DFT results

formula  system  functional  remark  ²⁷Al nuclear quadrupole coupling constant (NQCC) [MHz]
alpha-Al2O3  F–La defect pair (FO–LaAl), charge 0, spin 1/2, about C1 symmetry, nucleus: Al with 5 O at 1.78 to 2.07 Å, 2.79 Å from the atom with the most spin  r2SCAN on HSE06 geometries  this charge is never the stable one; the sign means little, as η is near 1  -4.55